Q: What does DFT-PBEsol give for the (111) face of face-centered cubic elemental ruthenium (10.9 Å thin film)?
A: The mean density of states in a window of roughly ±0.2 eV centred on E_F is 1.240 states/eV per atom.

Q: What does PBE+D3 give for In₄Se₃S (space group Cm)?
A: The computed smallest valence-to-conduction band gap at the same k-point is 0.428 eV.

Q: What does vdW-DF2 give for a free-standing 2D crystal of Cr₂I₅Br (remark: doubtful: it includes the strain energy of another functional's geometry)?
A: The mixing energy relative to isostructural CrI₃ and CrBr₃ sheets is 3.203 meV atom⁻¹.

Task: estimate the DFT-PBE result for the (111) face of germanium-I (6.7 Å thick hydrogen-passivated film).
Answer: valence band maximum below the vacuum level 4.6 eV

Task: estimate the DFT-PBEsol result for the (11-20) face of CdBe₄S₃Se₂ (space group R3m) (3.6 Å thin film).
Answer: computed smallest valence-to-conduction band gap at the same k-point 3.263 eV

Task: estimate the PW91 result for a neutral O vacancy (next to 2 Ti) in tetragonal PbTiO3 (space group P4mm) (30-atom cell, from the pure elements) (remark: doubtful: it includes the strain energy of another functional's geometry).
Answer: E_form 4.8 eV

Task: estimate the DFT-PBE result for a V_Hf× center (next to 4 C and 2 N) in Hf₄C₃N (space group Pm-3m) (relative to the pure elements, supercell of 32 atoms).
Answer: E_form 6.6 eV

Q: What does DFT-r2SCAN give for a free-standing 2D crystal of In₄TeSe₂S?
A: The mixing energy relative to isostructural In₄Se₃S and In₄Te₃S sheets is 1.333 meV atom⁻¹.

Q: What does PET-OMat-S (machine-learned potential) give for a V_Co× center in RhCo (space group P-6m2) (+2% biaxial (0001) strain, 36-atom supercell, Co-rich conditions)?
A: The E_form is 1.5 eV.

Q: What does DFT-PBEsol give for the (001) face of indium metal (space group Im-3m) (9.3 Å thin film) (remark: doubtful: the k-mesh, or the interpolation on it, may be too coarse)?
A: The mean density of states in a window of roughly ±0.2 eV centred on E_F is 0.467 states/eV per atom.

Task: estimate the TPSS result for a V_Al× center (next to 3 As and 1 Sb) in Al₃PAsSb (space group P3m1) (periodic cell with 24 atoms) (remark: doubtful).
Answer: net μ_spin per cell 0.000 μB and largest on-site spin moment 0.000 μB

Task: estimate the DFT-PBEsol result for the (001) face of HfGa2-type TiAl₂ (6.0 Å thin film).
Answer: surface energy σ 1.8 J m⁻²